bare Ru(0001), reaction Ru(acac)3 → C15H20O6Ru* + H* (by C-H scission; Ru(acac)3 = tris(acetylacetonato)ruthenium) at a full inhibitor layer of butanethiol (bound by BuSH → C4H9S* + ½ H2; 5.7 per nm²), less one molecule per cell,, 1.57 nm² cell, gas at 10 Pa
functional: transition-state theory on optB88-vdW//r2SCAN+rVV10
remark: not checked against measurements; a product has no bond to the surface, and might desorb; with estimated vibrations
log10 of the reverse rate constant in s⁻¹ at 250 °C: 3.7

Si₀.₅Ge₀.₅(100):OH,H with OH on Si and H on Ge in each dimer, alternating sides along the row, reaction Ge-H* + MoOCl4 → Ge-Cl* + MoHOCl3, simulation cell cross-section 1.22 nm²
functional: rev-vdW-DF2//r2SCAN+rVV10
remark: r2SCAN+rVV10 missed its lab check on barriers; one random arrangement of the alloy
ΔE‡ relative to the separated reactants: -0.57 eV

OH-terminated amorphous SiO₂ (4.1 OH nm⁻²), reaction O-H* + MoO2Cl2 → O-MoO2Cl* + HCl at a full inhibitor layer of octylphosphonic acid (bound by OctPO3H2 + OH* → PC8H18O3* + H2O; 4.1 per nm²), less one molecule per cell,, simulation cell cross-section 1.45 nm²
functional: HSE06-D3(BJ)//r2SCAN+rVV10
remark: not checked against measurements; one patch of a glass that a learned potential made; the reference layer relaxed to a lower form; the slab has a lower form; the top may be a constrained point on the way into the layer
ΔE‡ relative to the separated reactants: -0.26 eV

clean (110) facet of W, trichloro(cyclopentadienyl)hafnium adsorbed on a full inhibitor layer of aniline (bound by aniline → C6H6N* + ½ H2; 2.7 per nm²), in-plane cell area 1.48 nm², pressure of the gas 10 Pa
functional: transition-state theory on optB88-vdW//r2SCAN+rVV10
remark: not checked against measurements; with estimated vibrations
common logarithm of the fraction of sites occupied by the intact molecule at equilibrium at 250 °C, disregarding reactions: -6.5